DFT results

| Compound | Symmetry | Theory | Remark | Result |
|---|---|---|---|---|
| WNb5 | C2/m | r²SCAN | - | density of states within about 0.2 eV of the Fermi energy 1.190 states/eV per atom |
| Ir3Rb2CsTe6 | Cm | r²SCAN | - | lowest ω_opt(Γ) (< 0 if imaginary) 53.74 1/cm |
| ordered SnS0.4Te0.6 | Cm | LDA | - | lowest ω_opt(Γ) (< 0 if imaginary) 31.35 1/cm |
| Au2HfSr | P4/mmm | LDA | without LO-TO splitting | highest Γ-point phonon frequency 149 1/cm |